First-principles data

- monoclinic MnScO$_3$ (space group P2$_1$/c), S-on-O substitution (site 1 of 3), 1 in 24: r2SCAN (remark: not the ground state) calculated widest DOS gap near the Fermi level E$_F$ 0.598 eV, calculated E$_{LUMO}$ − E$_{HOMO}$ 0.598 eV
- chalcopyrite AgAlS2 (space group I-42d), Pt substituting for Al, 1 in 10: WC net spin magnetic moment per cell 2.997 μB, maximum spin magnetic moment on a single atom 1.096 μB
- orthorhombic SnSc$_4$GeO$_4$ (space group Cmmm): r2SCAN Ge–neighbour distance averaged over the 20 closest atoms 3.546 Å
- Mo5Se8Te2, neutral Te vacancy (site 2 of 2) in a sheet, 30-atom cell: PBEsol (remark: doubtful) conduction band minimum below the vacuum level 4.34 eV